Compound & Case & Method & Remark & D_0 [eV] \\
\hline
the gas-phase dissociation C3F6 → C2F3 + CF3 & parent molecule: hexafluoropropene & PBE0-D3(BJ)//ωB97X-D3(BJ) & not checked against measurements & 4.51 \\
unimolecular gas-phase decomposition of ZrCl$_{3}$(O$_{2}$CH) to ZrCl$_{3}$ + O$_{2}$CH & - & B2GP-PLYP-D3(BJ)//ωB97X-D3(BJ) & not checked against measurements & 5.48 \\
cleavage of the Mo(CO)₃–C₂H₄ bond in gas-phase Mo(C₂H₄)(CO)₃ & - & r2SCAN-D4//ωB97X-D3(BJ) & not checked against measurements & 1.34 \\
the gas-phase dissociation Ru(allyl)Cl(CO)3 → RuCl(CO)3 + allyl & - & ωB97M-V//ωB97X-D3(BJ) & not checked against measurements & 2.56 \\
the gas-phase dissociation MoClBr → MoCl + Br & - & ωB97M-V//ωB97X-D3(BJ) & not checked against measurements & 3.26 \\
the gas-phase dissociation MoCpCl(CO)2 → MoCpCl(CO) + CO & - & PBE0-D3(BJ)//ωB97X-D3(BJ) & not checked against measurements; a ground state's spin is unsure & 1.63 \\
the gas-phase dissociation GePhCl3 → GePhCl2 + Cl & - & ωB97M-V//ωB97X-D3(BJ) & not checked against measurements & 3.97 \\
the gas-phase dissociation GaHBr2 → GaHBr + Br & - & r2SCAN-D4//ωB97X-D3(BJ) & not checked against measurements & 3.71 \\
unimolecular gas-phase decomposition of Al(CF$_{3}$)$_{3}$ to Al(CF$_{3}$)$_{2}$ + CF$_{3}$ & - & r2SCAN-D4//ωB97X-D3(BJ) & not checked against measurements & 2.90 \\
gas-phase dissociation HfF3(NMe2) → HfF2(NMe2) + F & - & ωB97M-V//ωB97X-D3(BJ) & not checked against measurements & 6.90 \\
unimolecular decomposition of YH$_{2}$(OH)(g) to YH(OH)(g) and H(g) & - & ωB97M-V//ωB97X-D3(BJ) & not checked against measurements & 3.09 \\
Br atom loss from gaseous RuCl₂Br₂ to form RuCl₂Br & - & r2SCAN-D4//ωB97X-D3(BJ) & not checked against measurements & 2.15 \\
the gas-phase dissociation MoO → Mo + O & - & B2GP-PLYP-D3(BJ)//ωB97X-D3(BJ) & not checked against measurements & 5.45 \\
unimolecular decomposition of B(O)H(g) to BH(g) and O(g) & - & B2GP-PLYP-D3(BJ)//ωB97X-D3(BJ) & not checked against measurements & 9.63 \\
gas-phase atomization of SiS to Si + S & - & PBE0-D3(BJ)//ωB97X-D3(BJ) & not checked against measurements & 6.16 \\
the gas-phase dissociation Si(nPr)F2 → SiF2 + nPr & - & r2SCAN-D4//ωB97X-D3(BJ) & not checked against measurements & 1.76 \\